Calculated properties

formula, space group, system, functional, formation energy [eV]
GdAlO3, Imma, "neutral O vacancy (5-fold site), 40-atom cell, from the pure elements", GGA-PBEsol, 6.3